- clean TiN(100) versus amorphous SiO2 with a surface OH density of 4.1 per nm², initial uptake of WF6 with no inhibitor, precursor supplied at 10 Pa: transition-state theory on r2SCAN+rVV10 (no better than guessing on published processes) (remark: this method missed its lab check on sticking probabilities; first steps on ideal surfaces, not a film's selectivity; one patch of a glass that a learned potential made; the slab has a lower form; this approach missed its lab check on selectivity; uptake on TiN(100) may be too high) log₁₀(r(TiN(100))/r(SiO2)), T = 250 °C 4.8, log₁₀(r(TiN(100))/r(SiO2)), T = 400 °C 4.9, log₁₀(r(TiN(100))/r(SiO2)), T = 550 °C 4.8